First-principles data

According to HSE, a TaNbNi(010) slab (Fddd, #70) (d_slab = 4.2 Å) has an E_vac − E_F of 4.04 eV.